First-principles data

Mo<sub>2</sub>S<sub>3</sub>Te [Pm, monoclinic] by rVV10 => V/N 20.7 Å³/atom
Na5PS [P4/mmm] by DD-RSH-CAM => calculated band gap 1.52 eV
ZrZnIn<sub>2</sub> [P4/mmm, tetragonal] by PET-OMat-S (machine-learned potential) => bulk modulus 80 GPa
Hf<sub>2</sub>LiGa [Fm-3m, cubic] by DFT (r2SCAN) => DOS near E<sub>F</sub> (about ±0.2 eV) 0.488 states/eV per atom, mean Fermi speed 3.545 10⁵ m/s, direction-averaged Drude plasma frequency 3.513 eV, directionally averaged resistivity–mean free path product 17.95 10⁻¹⁶ Ω m²
ScAgSe2 [C2/m] by r2SCAN+rVV10 => hole eff. mass (directional harmonic avg.) 0.324 mₑ
chalcopyrite AgAlSe<sub>2</sub> by DFT (PBEsol) => bulk modulus 62 GPa
Cu<sub>2</sub>In<sub>2</sub>Sn [P-3m1, trigonal] by LDA (VWN) => DOS near E<sub>F</sub> (about ±0.2 eV) 0.327 states/eV per atom
awaruite (Ni<sub>3</sub>Fe), uniaxial strain ∥ [110]: -3%, transverse dimensions constant by PBEsol+SOC => DOS near E<sub>F</sub> (about ±0.2 eV) 0.775 states/eV per atom, largest single-site spin moment (m<sub>max</sub>) 2.819 μ_B, largest magnitude of the atomic orbital moment μ<sub>L</sub> 0.054 μ_B [measured: unstrained Fe0.25Ni0.75 (Pm-3m): ordered moment = 3.1 μB (single crystal, for Fe, 300 K, atomically ordered, neutron scattering)]
In<sub>4</sub>As<sub>2</sub>NP [Cm, monoclinic], under uniaxial strain of +1% in the [001] direction by DFT (r2SCAN) => V/N 24.2 Å³/atom
Cu2ZnSnS3Se [P1] by GW (G0W0@HSE06) => calculated band gap 1.01 eV
CsNa2LaBr6 [R3] by DFT (r2SCAN) (remark: without LO-TO splitting) => highest Γ-point phonon frequency 175 cm^-1
CuSn<sub>2</sub> [Fm-3m, cubic] by HISS (remark: without LO-TO splitting) => highest Γ-point phonon frequency 128 cm^-1
AsSe2S3F [P1] by r2SCAN+D3(BJ) => V/N 24.3 Å³/atom
LiCa<sub>2</sub>AgBr<sub>6</sub> [R3, rhombohedral], under uniaxial strain of +3% in the [1-100] direction by hybrid DFT (HSE06) => V/N 29.6 Å³/atom
PdSn<sub>2</sub> [Fm-3m, cubic], under uniaxial strain of +1.5% in the [001] direction by hybrid DFT (HSE06) (remark: doubtful: the k-mesh, or the interpolation on it, may be too coarse) => DOS near E<sub>F</sub> (about ±0.2 eV) 0.325 states/eV per atom, strain energy E<sub>s</sub> 0.098 meV/atom, uniaxial stress (tension positive) 0.413 GPa
Zr2GeSnO8 [I-4] by N12 (remark: doubtful) => hole eff. mass (directional harmonic avg.) 3.347 mₑ